Computed values

We ran MACE-MPA-0 (machine-learned potential) on Ir8CoRu (P4/m) and found that its ΔEf is 0.00 eV/atom. When Ba4ClF7 (Pm) is calculated with r2SCAN meta-GGA, the ΔEf is -3.94 eV/atom. When BeZn3Te4 (P3m1) is calculated with r2SCAN meta-GGA, the ΔEf is -0.51 eV/atom. We ran PET-OMat-S (machine-learned potential) on Rb2FeIr3As4 (C222) and found that its ΔEf is -0.42 eV/atom.